DFT results

amorphous Hf0.69Ta0.31O2.16 was studied in r2SCAN+rVV10 (remark: a learned potential made the glass), where its mean Born charge (Hf) equals 5.15 e, its mean Born charge (O) equals -2.51 e and its mean Born charge (Ta) equals 6.01 e.
amorphous Ga20Si16Ge14S50 was studied in r2SCAN+rVV10 (remark: a learned potential made the glass), where its mean Born charge (Ga) equals 2.08 e, its mean Born charge (Ge) equals 0.74 e, its mean Born charge (S) equals -1.80 e and its mean Born charge (Si) equals 2.34 e.
amorphous indium zinc oxide (Zn/(In+Zn) = 0.16) was studied in r2SCAN+rVV10 (remark: a learned potential made the glass), where its mean Born charge (In) equals 3.22 e, its mean Born charge (O) equals -2.15 e and its mean Born charge (Zn) equals 2.12 e.
Within r2SCAN+rVV10, amorphous Al53B47 oxynitride with 15% N (remark: a learned potential made the glass) is found to have a mean Born charge (Al) of 2.79 e, a mean Born charge (B) of 2.10 e, a mean Born charge (N) of -1.96 e and a mean Born charge (O) of -1.73 e.
amorphous Ta0.4Zr0.4Ge0.2O2.2 was studied in r2SCAN+rVV10 (remark: a learned potential made the glass), where its mean Born charge (Ge) equals 3.82 e, its mean Born charge (O) equals -2.38 e, its mean Born charge (Ta) equals 5.88 e and its mean Born charge (Zr) equals 5.29 e.
Within r2SCAN+rVV10, amorphous Si70Al30 oxide (remark: a learned potential made the glass) is found to have a mean Born charge (Al) of 2.65 e, a mean Born charge (O) of -1.63 e and a mean Born charge (Si) of 3.18 e.
Within r2SCAN+rVV10, amorphous In0.72Zn0.17Al0.11O1.42 (remark: a learned potential made the glass) is found to have a mean Born charge (Al) of 2.81 e, a mean Born charge (In) of 3.23 e, a mean Born charge (O) of -2.11 e and a mean Born charge (Zn) of 2.12 e.
amorphous Te0.38Sb0.36Se0.26 was studied in r2SCAN+rVV10 (remark: a learned potential made the glass), where its mean Born charge (Sb) equals 3.60 e, its mean Born charge (Se) equals -2.58 e and its mean Born charge (Te) equals -1.64 e.